Simulation summary

crystal; symmetry; system; method; remark; result
ScGeSbTe4; R3m; Hg-for-Sb substitution (HgSb), 1 in 4; rVV10; -; electronic density of states near the Fermi level (within about 0.4 eV) 0.173 states/eV per atom
Co4Al3Fe; Im-3m; Cr-for-Fe substitution (CrFe), 1 in 4; r2SCAN; -; "electronic density of states near the Fermi level (within about 0.4 eV) 0.396 states/eV per atom; electron spin polarization in an energy window around EF 48.23 %; net spin magnetization integrated over the cell 18.04 μ_B; highest spin moment of any atom 2.885 μ_B"
Pd4Al3Ge; R3; Si substituting for Ge, 1 in 4; r2SCAN; -; electronic density of states near the Fermi level (within about 0.4 eV) 0.206 states/eV per atom
ordered Zr0.5Ti0.5N; Pm; -; PBEsol; -; electronic density of states near the Fermi level (within about 0.4 eV) 0.400 states/eV per atom
TaNbCN; P3m1; -; PBEsol; -; electronic density of states near the Fermi level (within about 0.4 eV) 0.372 states/eV per atom
HfTaSSe3; Cm; Sb-for-S substitution (SbS), 16.7% Sb; rev-vdW-DF2; -; electronic density of states near the Fermi level (within about 0.4 eV) 0.356 states/eV per atom
Y2AlSi2; C2/m; neutral Y on the Al site (YAl), under +1.5% of biaxial strain in the (001) plane, 35-atom cell; r2SCAN; -; electronic density of states near the Fermi level (within about 0.4 eV) 0.414 states/eV per atom
TaSe2; -; 2D sheet; LDA; doubtful; electronic density of states near the Fermi level (within about 0.4 eV) 0.647 states/eV per atom
yuanjiangite (AuSn); -; -; LDA (VWN); -; electronic density of states near the Fermi level (within about 0.4 eV) 0.333 states/eV per atom
In2AlP2Sb; I4mm; neutral interstitial H (H_i), 30-atom cell; r2SCAN+D3(BJ)+SOC; -; electronic density of states near the Fermi level (within about 0.4 eV) 0.211 states/eV per atom
TaVN; P4/nmm; neutral Ta vacancy (Vac_Ta), 24-atom cell; LDA; -; electronic density of states near the Fermi level (within about 0.4 eV) 0.562 states/eV per atom
skutterudite LaRu4P12; -; Co-for-Ru substitution (CoRu), 1 in 8; r2SCAN; doubtful; electronic density of states near the Fermi level (within about 0.4 eV) 0.171 states/eV per atom
rhombohedral Sb; -; -; PBE+SOC; doubtful; electronic density of states near the Fermi level (within about 0.4 eV) 0.164 states/eV per atom
Sr16GaHg15; Fm-3m; -; r2SCAN; -; electronic density of states near the Fermi level (within about 0.4 eV) 0.643 states/eV per atom
ordered PtS0.4Se1.6; C2/m; -; PBE+D3(BJ); -; electronic density of states near the Fermi level (within about 0.4 eV) 0.236 states/eV per atom
rock salt LaS; Fm-3m; -; PBEsol; -; electronic density of states near the Fermi level (within about 0.4 eV) 0.515 states/eV per atom